r2SCAN predicts that the (001) surface of La2Au (space group Pnma) (14.1 Å film) has a near-Fermi-level density of states (DOS, window half-width ≈ 0.2 eV) of 1.034 states/eV per atom.
PBEsol gives Al4Pt3 (space group C2/m, no. 12) an atomic volume of 15.4 Å³/atom.
LDA (VWN) gives an Au3Mn(0001) slab (space group P6_3/mmc, no. 194) (11.7-Å-thick slab) (remark: not the ground state) a near-Fermi-level density of states (DOS, window half-width ≈ 0.2 eV) of 0.485 states/eV per atom and a largest atomic spin magnetic moment of 4.122 μ_B.
PET-OMat-S (machine-learned potential) gives a B2PAs(110) slab (space group I-42d, no. 122) (9.8-Å-thick slab) a surface energy per unit area of 1.67 J m-2.
PBEsol gives CaBa8 (space group I4/mmm, no. 139) an atomic volume of 56.5 Å³/atom.
SG4 gives oxygen incorporated on the carbon sublattice (O(C)) (next to 6 V) in V3Nb5C3N5 (space group P3m1, no. 156) (16.7% O doping) a near-Fermi-level density of states (DOS, window half-width ≈ 0.4 eV) of 0.482 states/eV per atom.
r2SCAN gives a Cu2CaAs2(100) slab (space group P4/nmm, no. 129) (6.2-Å-thick slab) a near-Fermi-level density of states (DOS, window half-width ≈ 0.2 eV) of 0.524 states/eV per atom.
PBEsol gives Cu2P (space group P4/nmm) an E_form of -0.05 eV atom⁻¹.
r2SCAN predicts that a neutral Mo-on-Ta antisite (site 1 of 2) in Ta2W2MoSi10 (space group Fmm2) (45-atom cell) has a near-Fermi-level density of states (DOS, window half-width ≈ 0.4 eV) of 0.212 states/eV per atom.
r2SCAN gives a neutral Au vacancy (next to 10 Au and 2 Cu) in Au5Cu (space group P-62m) (36-atom cell) a near-Fermi-level density of states (DOS, window half-width ≈ 0.4 eV) of 0.313 states/eV per atom.
r2SCAN+D4 gives gallium incorporated on the silicon sublattice (Ga(Si)) (site 2 of 3) in silicon dioxide (SiO2) (space group C2/m, no. 12) (1/12 substitution) (remark: doubtful: it includes the strain energy of another functional's geometry) an energy of substitution of 6.32 eV.
PBEsol gives a NiSr2Ge2(010) slab (space group C2/m, no. 12) (4.3-Å-thick slab) a near-Fermi-level density of states (DOS, window half-width ≈ 0.2 eV) of 0.775 states/eV per atom.
SOGGA predicts that the (110) surface of NpSb2 (space group Cmce) (8.6 Å film) has a vacuum work function of 3.72 eV.
HSE06 gives a (100) thin film of MoW (ca. 8 Å thick, outermost molybdenum exchanged for ruthenium) a near-Fermi-level density of states (DOS, window half-width ≈ 0.2 eV) of 0.730 states/eV per atom.
PBEsol gives MoVGe4 (space group Cmmm, no. 65) a near-Fermi-level density of states (DOS, window half-width ≈ 0.4 eV) of 0.392 states/eV per atom and an excess enthalpy over a mechanical mixture of I4/mmm MoGe2 and I4/mmm VGe2 of -0.317 meV per atom.
PBEsol predicts that the (10-10) surface of Ni7Cu2 (space group P-62m) (17.6 Å film) has a net spin moment of 0.44 μ_B/atom.